{"compound": "zinc-blende SiGe", "space_group": "F4̄3m", "system": "Cu replacing Si (CuSi), an ordered alloy, charge -2, spin 1/2, about Cs symmetry, nucleus: Si with 4 Ge at 2.39 to 2.41 Å, 5.96 Å from the atom with the most spin", "method": "hybrid DFT (HSE06)", "remark": "the isotropic part lacks core polarization", "²⁹Si isotropic hyperfine coupling constant [MHz]": -9.28, "anisotropic part b of the silicon-29 hyperfine interaction (where A∥ = a + 2b) [MHz]": -2.02}
{"compound": "4H-carborundum", "system": "As–O defect pair (As_Si–Oᵢ), 4H polytype, charge 0, spin 1/2, on the quasi-cubic site of Si, about C1 symmetry, nucleus: Si with 4 C at 1.88 to 1.89 Å, 2.73 Å from the atom with the most spin", "method": "r2SCAN on HSE06 geometries", "remark": "this charge is never the stable one; probably depends on the cell's size; rough, as it's sensitive to the k-mesh; the isotropic part lacks core polarization", "²⁹Si isotropic hyperfine coupling constant [MHz]": -24.0, "anisotropic part b of the silicon-29 hyperfine interaction (where A∥ = a + 2b) [MHz]": -1.68}
{"compound": "c-elemental silicon", "system": "B–Co defect pair (B_Si–Coᵢ), charge 0, spin 1, about C3v symmetry, nucleus: Si with 4 Si at 2.36 to 2.41 Å and 1 Co at 2.44 Å, 2.44 Å from the atom with the most spin, mean of 3 alike", "method": "PBEsol on HSE06 geometries", "remark": "the isotropic part lacks core polarization", "²⁹Si isotropic hyperfine coupling constant [MHz]": -5.54, "anisotropic part b of the silicon-29 hyperfine interaction (where A∥ = a + 2b) [MHz]": 1.89}
{"compound": "β-trisilicon tetranitride", "system": "Ti replacing Si (TiSi), charge -2, spin 1, about Cs symmetry, nucleus: Si with 4 N at 1.67 to 1.76 Å, 3.32 Å from the atom with the most spin, mean of 2 alike", "method": "PBEsol on HSE06 geometries", "remark": "the isotropic part lacks core polarization", "²⁹Si isotropic hyperfine coupling constant [MHz]": -20.2, "anisotropic part b of the silicon-29 hyperfine interaction (where A∥ = a + 2b) [MHz]": -0.44}